1. BaCo2Ga5 (space group Immm): DFT (PBEsol) Debye temperature (elastic) 311.3 K
2. NaLiMnBr4 (space group I-4): DFT (PBEsol) Debye temperature (elastic) 85.19 K
3. Ga₂SiSe (space group I4̄2d, #122): DFT (PBEsol) Debye temperature (elastic) 319.6 K
4. Mg₂NbAs₃ (magnesium niobium arsenide) (space group Cmc2₁, #36): PET-MAD-S 1.6+D3(BJ) (machine-learned potential) Debye temperature (elastic) 233.8 K
5. Pb₂ZrSnO₆ (lead zirconium tin oxide) (space group R3, #146): HSE06 hybrid DFT Debye temperature (elastic) 390.1 K
6. Au₃In₂Sb (gold indium antimonide) (space group Cmcm, #63): DFT (PBEsol) Debye temperature (elastic) 159.7 K
7. Y-Ni-In compound YNiIn₂ (space group Cmcm, #63): DFT (PBEsol) Debye temperature (elastic) 294.2 K
8. In₄GaAs₃Sb₂ (space group Cm, #8): DFT (PBEsol) Debye temperature (elastic) 228.5 K
9. La₆PtSe₅ (lanthanum platinum selenide) (space group C2/m, #12): DFT (PBEsol) Debye temperature (elastic) 239.5 K
10. WRu2Al (space group P4/mmm): DFT (PBEsol) Debye temperature (elastic) 450.4 K
11. Sr₃CaAu₂P₂ (strontium calcium gold phosphide) (space group Cm, #8): HSE06 hybrid DFT Debye temperature (elastic) 184.1 K
12. Ti-V-Mn compound TiV₆Mn₂ (space group C2/m, #12): DFT (PBEsol) Debye temperature (elastic) 437.8 K
13. BaCa₃W₂O₆F₈ (space group P1, #1): PET-OMAD-S (machine-learned potential) Debye temperature (elastic) 239.9 K
14. Y4Sb3Te (space group Cmmm): PET-OMat-S (machine-learned potential) Debye temperature (elastic) 253.1 K
15. Na₂Ta₂SeS₃ (space group P3m1, #156): DFT (PBEsol) Debye temperature (elastic) 351.1 K
16. RbKCdSi (space group Amm2): PET-OMat-S (machine-learned potential) Debye temperature (elastic) 156.4 K
17. Ta-W-Mo compound Ta₅W₆Mo (space group Immm, #71): DFT (PBEsol) Debye temperature (elastic) 313.3 K
18. Nb₂TiVS₅O₃ (space group Cm, #8): SevenNet-l3i5 (machine-learned potential) Debye temperature (elastic) 302.2 K
19. Nb-Al compound Nb₅Al (space group Cmmm, #65): DFT (PBEsol) Debye temperature (elastic) 332.6 K
20. BaPdSe₂ (barium palladium selenide) (space group Cmcm, #63): optPBE-vdW Debye temperature (elastic) 184.0 K
21. GaAl₄N₅ (gallium aluminum nitride) (space group I4̄, #82): DFT (PBEsol) Debye temperature (elastic) 825.1 K
22. Ag₂HPS₄ (space group P1, #1): r2SCAN meta-GGA Debye temperature (elastic) 207.2 K
23. La₂FeCoCGe₂ (space group Cm, #8): DFT (PBEsol) Debye temperature (elastic) 327.4 K
24. Ca2ScAgTe4 (space group P2/m): r2SCAN meta-GGA Debye temperature (elastic) 228.0 K